| compound | symmetry | case | functional | result |
|---|---|---|---|---|
| LaAg5 | F-43m | - | HISS+SOC | mean density of states in a window of roughly ±0.2 eV centred on EF 0.448 states/eV per atom |
| Ga2Al3As5 | R3m | at 4 GPa | r2SCAN meta-GGA | lattice parameter a 3.948 Å; lattice parameter c 48.34 Å; density 4.542 g/cm^3; nearest-neighbor distance averaged over all atoms 2.416 Å; average As-site bond length (4 nearest neighbors) 2.418 Å |